Zn₇SeS₅Te (space group Cm, monoclinic) by optB88-vdW (remark: doubtful: it includes the strain energy of another functional's geometry) -> energy of mixing ΔE_mix (reference states: Zn₇Se₆Te and Zn₇S₆Te, both in space group Imm2) 2.162 meV atom⁻¹